Calculated properties

According to DFT (r2SCAN), interstitial O complexed with a substitutional Te dopant in diamond cubic Si (Fd-3m) (charge 0, Cs symmetry, local vibrational mode: the 2nd highest of 2, mostly of atoms other than the defect's O) (remark: a nearby empty level may soften the modes too much) has a harmonic vibrational frequency of 633 cm⁻¹, a harmonic frequency calculated in the 64-atom host supercell with one k-point of 643 cm⁻¹ and a harmonic frequency ω with the defect oxygen atom labeled as ¹⁸O instead of ¹⁶O of 631 cm⁻¹.

According to DFT (r2SCAN), C on Si's site in alpha-quartz SiO2 (P3221) (charge 0, C2 symmetry, local vibrational mode: the 3rd highest of 6, in a phonon gap) (remark: its lab check passed, but had no case like this) has a harmonic vibrational frequency of 980 cm⁻¹ and an ω_harm (¹²C → ¹³C at the defect's C) of 962 cm⁻¹.

According to r²SCAN+rVV10, a gain peak (mostly the Si-H stretch of SiH3 bonded to N; the lower in wavenumber of 2 such) in the infrared difference spectrum (after less before, reacting groups only, field normal to the surface, 20 cm-1 line width) of the step N-H* + SiH3(NiPr2) → N-SiH3* + HNiPr2 on β-Si3N4(0001) with NH2 and NH coverages of 6.0 and 6.0 nm⁻² (supercell cross-section 1.5 nm²) (remark: such values missed their lab check in r2SCAN+rVV10; the product may have lower forms) has a harmonic frequency of 2179 cm⁻¹.